Calculated properties

RPBE//rev-vdW-DF2 run on reaction Cu(hfac)(vtms)(g) + 7 (CH3)2NNH2(g) → Cu(s) + vtms(g) + 7 CH3NCH2(g) + 3 HCN(g) + 2 CO(g) + 13/2 H2(g) + 2 N2(g) + 6 HF(g), hfac: hexafluoroacetylacetonate, vtms: vinyltrimethylsilane, SiC5H12 (remark: this method missed its lab check, putting depositions too far uphill) finished: ΔE_elec of reaction = 2.66 eV, Gibbs free energy of reaction at 200 °C and 1 bar partial pressure of each gas = -14.06 eV, Gibbs free energy of reaction at 300 °C and 1 bar partial pressure of each gas = -16.97 eV, Gibbs free energy of reaction at 400 °C and 1 bar partial pressure of each gas = -19.91 eV
r²SCAN+rVV10//rev-vdW-DF2 run on reaction WH2Cp2(g) + 4/17 (CH3)3CNH2(g) → W(s) + 62/17 CH3CCH(g) + 2/17 N2(g) (remark: this method missed its lab check, putting depositions too far uphill) finished: ΔE_elec of reaction = 5.29 eV, Gibbs free energy of reaction at 200 °C and 1 bar partial pressure of each gas = 2.72 eV, Gibbs free energy of reaction at 300 °C and 1 bar partial pressure of each gas = 2.21 eV, Gibbs free energy of reaction at 400 °C and 1 bar partial pressure of each gas = 1.70 eV
r²SCAN+rVV10//rev-vdW-DF2 run on the reaction MoH2Cp2(g) + 26/3 O3(g) → Mo(s) + 10 CO2(g) + 6 H2O(g) (remark: this method missed its lab check, putting depositions too far uphill) finished: ΔE_elec of reaction = -70.15 eV, Gibbs free energy of reaction at 200 °C and 1 bar partial pressure of each gas = -73.84 eV, Gibbs free energy of reaction at 300 °C and 1 bar partial pressure of each gas = -74.72 eV, Gibbs free energy of reaction at 400 °C and 1 bar partial pressure of each gas = -75.60 eV